Calculated properties

According to r2SCAN+rVV10, a cubic ThN(110)/orthorhombic Bi2TeO5(100) junction (remark: this method failed a lab check: work of separation) has a work of separation of 3.52 J/m².
At the r2SCAN+rVV10 level, the VS2–ML PtSe2 interface shows a unrelaxed work of separation of 0.307 J/m², a spacing of 3.244 Å, a work function of the contact of 5.683 eV and a change of vacuum level on adding the sheet of -0.343 eV.
According to HSE06 hybrid DFT, Co_Ti substitutional impurity at the interface between TiC(111) and 4H-SiC(0001) (3.05 × 10¹⁴ atoms per square centimeter) (remark: a lone dopant may differ; an idealized interface; the same calculation in r2SCAN failed its lab check on Si and Ge) has an energy relative to the main interface site (in place of Ti, in the first atomic layer of TiC) of 0.00 eV and an energy relative to the main interface site (in place of Ti, in the interior of TiC) of 1.82 eV.
According to r2SCAN+rVV10, a cubic RhSi(110)/cubic Si(110) junction has a shortest distance across of 2.26 Å and an interface dipole of 0.03 eV.
At the r2SCAN+rVV10 level, a B2 TiTc(110)/cubic K2SiF6(110) junction shows a shortest distance across of 2.41 Å and an interface dipole of 1.45 eV.
According to r2SCAN+rVV10, a cubic Mo3Ge(110)/cubic YPd3(110) junction has a work of separation of 4.45 J/m², a shortest distance across of 2.56 Å and a contact potential of -0.57 eV.
At the r2SCAN+rVV10 with HSE06 band edges level, a film of eulytite-type Bi4Ge3O12(100) on monoclinic TaON(100) shows a valence offset (film less substrate) of -0.55 eV.
At the r2SCAN+rVV10 with HSE06 band edges level, Ag(111) on LaOBr(001) (matlockite structure) shows an electron barrier of 1.32 eV.
At the r2SCAN with hybrid band edges level, amorphous Ti0.6Sr0.4O1.6 on GaN (remark: a learned potential made the glass) shows a hole barrier of 1.028 eV.
At the r2SCAN+rVV10 level, W(110) in contact with fluorite-structured CaF2(110) (remark: this method failed a lab check: a work of adhesion's change between two substrates) shows a work of separation of 0.73 J/m², a work of adhesion (at most twice the metal's surface energy) of 0.73 J/m² and a contact angle of 145 degrees.
At the r2SCAN meta-GGA level, the ScGe/c-BN(110) contact shows an interface energy of 2.39 J/m².
According to r2SCAN with HSE06 band edges, Zr3Ir on AlN(10-10) (remark: this method failed its lab check) has an electron barrier of 2.29 eV and a hole barrier of 3.31 eV.
According to r2SCAN+rVV10 with HSE06 band edges, P4/mmm TaRu(101) on P-4m2 CdZnTe2(112) [zincblende (110)] (remark: this method failed a lab check: a barrier's change between two metals on one substrate) has an electron barrier of 0.00 eV and a hole barrier of 1.53 eV.
At the HSE06 hybrid DFT level, Fd-3m Si(100) on I-42d MgGeP2(001), fit 3 (remark: this method missed its lab check) shows a valence offset (film less substrate) of 0.06 eV and a conduction offset (film less substrate) of -0.89 eV.
According to r2SCAN+rVV10, an orthorhombic Si2CN4(100)/fcc Al(111) junction (remark: this method missed its lab check) has an electronic permittivity of the film along the normal of 2.89.
According to r2SCAN+rVV10, Ni(111) in contact with wolframite-structured InTaO4(010) has a spacing of 1.82 Å.